1. amorphous Ga-Zn oxide (Ga:Zn = 1:1), O atom (bonded to 2 Ga and 1 Zn; 3.41 Å from the defect) at an O vacancy (charge +2; the missing O was bonded to 4 Zn; nearest metals Zn at 1.8 Å, Zn at 2.1 Å, Zn at 2.4 Å, Zn at 2.5 Å and Ga at 3.0 Å): DFT (r2SCAN) (remark: not checked against measurements; a learned potential made the glass; without the cell's charged background, about 0.2 eV higher per unit of positive charge; with the core hole its sign may differ) initial-state O 1s binding energy relative to the average for oxygen in the defect-free film 0.48 eV, initial-state ΔBE(O 1s) vs. the same atom without the defect -0.21 eV
2. amorphous indium gallium zinc oxide with an atomic ratio of In:Ga:Zn = 2:3:1, Ga atom (bonded to 5 O at 1.86 to 2.03 Å), defect-free, quenched sample 3: LAK on r2SCAN geometries (remark: such values missed their lab check; a learned potential made the glass) nuclear quadrupole coupling constant C_Q of ⁷¹Ga -11.6 MHz
3. amorphous indium gallium zinc oxide with an atomic ratio of In:Ga:Zn = 2:1:3, Zn atom (bonded to 4 O; 3.83 Å from the defect) at an O vacancy (charge +2; the missing O was bonded to 1 In, 1 Ga and 2 Zn; nearest metals Zn at 2.1 Å, Zn at 2.3 Å, In at 2.4 Å, Ga at 2.4 Å and Zn at 3.3 Å): HSE06 on r2SCAN geometries (remark: such values missed their lab check; a learned potential made the glass) ⁶⁷Zn quadrupole coupling C_Q (eQV_zz/h) 22.3 MHz
4. free-standing TiO2(001) thin film (rutile, P42/mnm, 10 cation layers), 2×2 cell, with 4 HF taken up on each face per 84 Å² cell: r2SCAN on r2SCAN+rVV10 geometries (remark: not checked against measurements; these methods wrongly put other TiO2 phases below rutile) formation energy from bulk rutile (P42/mnm) and free HF molecules at 0 K -9.1 meV per cation
5. wurtzite AlN [P63mc], Be on Al's site next to Ga on Al's site, charge -1: DFT (r2SCAN) (remark: such values missed their lab check, which had only other elements) Al 2p binding-energy shift from the defect-free crystal in the initial-state approximation (average of 2 atoms 2.6 Å from the defect center) -0.57 eV, Al 2p binding-energy shift from the defect-free crystal in the initial-state approximation (average of 2 atoms 2.7 Å from the defect center) -0.60 eV, initial-state Al 2p BE shift vs. pristine bulk (one atom, 3.7 Å from defect center) -0.54 eV, Al 2p binding-energy shift from the defect-free crystal in the initial-state approximation (average of 2 atoms 4.3 Å from the defect center) -0.55 eV
6. COOH on acac-precovered Mo(321) (1.8 acac/nm²), 1.67 nm² cell, acac: acetylacetonate: rev-vdW-DF2 (remark: this method missed its lab check on clean surfaces; the layer has a lower arrangement that the search missed) reaction energy to form it from the gases H2O, CH4 and H2 0.31 eV
7. adsorbate-free Ir(111), band of the bend of CH bonded to two C and Ir (mixed with the C-C stretch of CH bonded to two C and Ir; the highest in wavenumber of 5 such; 2 modes per cell) at the reacting site before the step C5H5* + H* → CpH (earlier: CpH dissociates at a bond to H), 1.0 nm² cell: r2SCAN+rVV10 (remark: such values missed their lab check in r2SCAN+rVV10) intensity-weighted ⟨ν̃_harm⟩ 1378 cm^-1, harmonic frequency of the deuterated isotopologue (D replacing H) 1263 cm^-1
8. ordered Hf0.5Zr0.5O2 [Pc], Zr-site La next to O-site N, an ordered alloy, in its lowest form at each charge: DFT (r2SCAN) (remark: not checked against measurements) lowest principal elastic dipole moment at charge 0 (positive sign: defect expands the lattice) 10.9 eV, P_2 (q = 0), elastic dipole tensor eigenvalue with P_1 ≤ P_2 ≤ P_3 (positive for expansion) 18.9 eV, highest principal component of the elastic dipole tensor, P_max (charge state 0, positive for expansion of the host) 20.8 eV
9. amorphous InGaZnO4 surface carrying 6.9 × 10¹⁴ OH/cm², gain peak (mostly the antisymmetric C-H stretch of CH3 bonded to Al) in the infrared difference spectrum (after less before, reacting groups only, field normal to the surface, 20 cm-1 line width) of the step O-H* + O-AlMe2* → (O)2AlMe* + CH4 (earlier: AlMe3 monomer binds at O-H and loses Me as CH4), 1.2 nm² cell: r2SCAN+rVV10 (remark: such values missed their lab check in r2SCAN+rVV10; one small patch, and a learned potential made the glass; noisy force constants; the product may have lower forms) ω_harm 3094 cm^-1
10. the transition state of the gas-phase protolysis TaHI4 + H2 → TaH2I3 + HI, singlet path: ωB97X-D3(BJ) incipient H–I bond distance 1.64 angstrom, MBO of the forming H–I bond 0.84
11. hydroxylated wurtzite ZnO(10-10), with 3.0 terminal OH, 3.0 bridging OH and 3.0 H2O per nm², F atom (in F6Mo; bonded to Mo; one of 3 alike) of reacted MoF6 (turned into F6MoO (with O from the slab, on Zn)), coverage 0.75 per nm²: r2SCAN ΔSCF on r2SCAN+rVV10 geometries (remark: not checked against measurements; other products may be lower) ΔBE(F 1s) vs. F bonded to Mo in MoF6(g) -3.92 eV, F 1s BE shift, initial-state part (reference: F bonded to Mo in gas-phase MoF6) -2.85 eV, F 1s BE shift due to final-state effects, referenced to F bound to Mo in MoF6 vapor -1.07 eV
12. gaseous c-C2H4O, name: ethylene oxide: G0W0@ωB97X-D3(BJ)//ωB97X-D3(BJ) ionization energy of occupied level 1, counted from the highest, degenerate levels grouped 10.9 eV, ionization energy of occupied level 2, counted from the highest, degenerate levels grouped 11.9 eV, ionization energy of occupied level 3, counted from the highest, degenerate levels grouped 14.2 eV, ionization energy of occupied level 4, counted from the highest, degenerate levels grouped 14.3 eV, ionization energy of occupied level 5, counted from the highest, degenerate levels grouped 16.8 eV, ionization energy of occupied level 6, counted from the highest, degenerate levels grouped 17.8 eV
13. H-terminated Ge(111) (one H per surface Ge atom), gain peak (mostly the Ge-H stretch of GeH bonded to three Ge; the lower in wavenumber of 2 such) in the infrared difference spectrum (after less before, reacting groups only, field normal to the surface, 20 cm-1 line width) of the step Ge-H* + SiMe3(NMe2) → Ge-SiMe3* + HNMe2, 1.2 nm² cell: r2SCAN+rVV10 (remark: the product may have lower forms) ω_harm 2026 cm^-1
14. Zr-substituted α-Ga2O3 (R-3c) ([Zr] = 2.6×10²¹ cm⁻³, 6.25% of Ga sites), periodic array of neutral dopants, at the undoped r2SCAN lattice, no spin-orbit coupling: LAK on r2SCAN geometries (remark: not checked against measurements; dopant states pin the Fermi level, so the carrier count is an estimate) change in energy with doping of the lowest level arising from valence band edge splitting -0.269 eV, weight of the lowest split VBM level in the spectral function 7 %, doping shift ΔE_v of the second-lowest-energy component of the split VB edge -0.114 eV, spectral weight of the second-lowest VBM-derived level 84 %
15. magnesium oxide (MgO), O-site N next to a missing Mg atom, charge 0, spin 1/2, about Cs symmetry, nucleus: O with 6 Mg at 1.96 to 2.16 Å, 3.24 Å from the atom with the most spin: DD-PBE0 on HSE06 geometries (remark: this charge is never the stable one) isotropic ¹⁷O HFCC -3.72 MHz, anisotropic part b of the ¹⁷O hyperfine interaction (A∥ = a_iso + 2b) -2.02 MHz, oxygen-17 quadrupole coupling constant (QCC) -0.50 MHz, integrated spin magnetization in the atom's Voronoi volume 0.011 electrons
16. yttrium aluminum nitride (YAl3N4) [Cm], Y-site Be, an ordered alloy: DD-RSH-CAM nearest-neighbour Be–N distance, charge state +1 1.75 angstrom, off-center displacement of Be (charge state +1) 0.36 angstrom, nearest-neighbour Be–N distance, charge state -1 1.78 angstrom, off-center displacement of Be (charge state -1) 0.08 angstrom
17. 4H-SiC [P63mc], C-site B next to Si-site Mg, 4H polytype, charge 0, spin 1/2, on the hexagonal site of Si and the quasi-cubic site of C, about C1 symmetry, nucleus: C with 3 Si at 1.86 Å and 1 Mg at 2.15 Å, with the most spin: PBEsol on HSE06 geometries (remark: this charge is never the stable one) isotropic ¹³C hyperfine coupling constant 20.1 MHz, ¹³C anisotropic hyperfine parameter b (A∥ = a + 2b) 27.5 MHz, integrated spin magnetization in the atom's Voronoi volume 0.290 electrons
18. Au_5 on β-Si3N4(10-10) (4.5 NH2 nm⁻² and 4.5 NH nm⁻²), lowest form found, unreacted with the surface: DFT (PBEsol) (remark: the same calculation in r2SCAN+rVV10 missed its lab check; may include a change of the surface itself) −E_form per atom of the adsorbed cluster, relative to isolated adatoms (positive = stable) 1.36 eV, energy to remove one atom from the cluster as an isolated adatom 1.02 eV
19. interstitial H in amorphous In-Ti oxide (In:Ti = 5:1), charge -1, as a hydroxyl whose O is bonded to In at 2.22 Å, In at 2.27 Å, In at 2.31 Å, with the next O 1.97 Å from H: DFT (r2SCAN) (remark: a learned potential made the glass; this method's wavenumbers just missed their lab check) ω(O-H), harmonic stretch 3417 cm^-1, bond length d(O-H) 0.981 angstrom, q_Bader(H) 0.60 e
20. amorphous In-Ga oxide (In:Ga = 2:1), In atom (with a share of the trapped electrons; neighbours O at 2.14, 2.29, 2.37 and 2.49 Å; H at 2.03 Å; nearest metal Ga at 2.77 Å; 1.65 Å from the defect) at an O vacancy holding one H (charge -1; as H on metal; the missing O was bonded to 1 In and 2 Ga; nearest metals In at 1.7 Å, Ga at 1.9 Å, Ga at 2.4 Å, In at 3.2 Å and Ga at 3.4 Å): HSE06 on r2SCAN geometries (remark: such values missed their lab check, which had only other elements; a learned potential made the glass; it may ionize in a larger cell; metals trap two of the electrons, and in HSE06 such forms are almost never as stable as charge +1) ¹¹⁵In C_Q -258 MHz, quadrupolar asymmetry 0.77
21. non-crystalline Ga-Zn oxide of metal composition Ga:Zn = 1:5, Zn atom (with a share of the trapped electrons; neighbours O at 2.03, 2.05 and 2.05 Å; nearest metal Zn at 2.54 Å; 1.27 Å from the defect) at an O vacancy (charge 0; the missing O was bonded to 4 Zn; nearest metals Zn at 1.3 Å, Zn at 1.7 Å, Zn at 1.8 Å, Zn at 2.9 Å and Zn at 3.5 Å): DFT (r2SCAN) (remark: such values missed their lab check; a learned potential made the glass) ⁶⁷Zn quadrupole coupling C_Q (eQV_zz/h) 15.7 MHz, quadrupolar asymmetry 0.51
22. tellurantimony (Sb2Te3), Sb-site Cd: DD-RSH-CAM (remark: this method missed its lab check) most positive thermodynamically stable charge state 0.00 e, lowest stable charge state -1 e
23. C-type Dy2O3, Fe interstitial: DFT (r2SCAN) (remark: a lower state may be missing; 4f moments left out) Fe local moment for q = +5 (PAW sphere) 2.54 μ_B, Fe local moment for q = +3 (PAW sphere) 3.85 μ_B, Fe local moment for q = +2 (PAW sphere) 3.50 μ_B, Fe local moment for q = +1 (PAW sphere) 2.83 μ_B, Fe local moment for q = 0 (PAW sphere) 2.24 μ_B, Fe local moment for q = -1 (PAW sphere) 1.62 μ_B
24. an O vacancy with added S near the interface of amorphous HfO2 on amorphous In2O3, 2.0 Å into the amorphous HfO2 from interface 1: hybrid DFT (HSE06) (remark: one site in one model; a metastable level; includes a wider rearrangement of the stack; this method missed its lab check) +6/+4 CTL referenced to the VBM of amorphous In2O3 2.02 eV